Simulation summary

According to r2SCAN, phosphorus on the tellurium site in a sheet of PtTe2 (platinum ditelluride) (7.14% P doping) has an electron affinity of 4.62 eV. At the r2SCAN level, the (010) monoclinic Na2LiRh3O6 surface in C2/m (9.4 Å thick) shows an electron affinity of 3.45 eV. According to PBEsol+D3, the (101) surface of BaSrCl4 in P4/mmm (4.1 Å film) has an electron affinity of 1.35 eV. According to SCAN, the (110) surface of diamond cubic Si in Fd-3m (5.8 Å film, hydrogen-capped) has an electron affinity of 3.30 eV. According to r2SCAN, the (111) surface of C in Fd-3m (14.4 Å film, hydrogen-capped) has an electron affinity of 0.44 eV. According to r2SCAN, the (110) surface of zinc-blende InSb in F-43m (11.5 Å film) has an electron affinity of 3.90 eV. Experimentally, it has an electron affinity of 4.59 eV (single crystal, (110) face, photoelectric threshold minus gap). At the HSE06@PBE level, the (110) 3C-silicon carbide surface in F-43m (hydrogen-terminated film, 13.9 Å thick) shows an electron affinity of 3.03 eV. At the HSE06 level, the (100) orthorhombic In3PAsSb surface in Imm2 (8.6 Å thick) shows an electron affinity of 3.64 eV.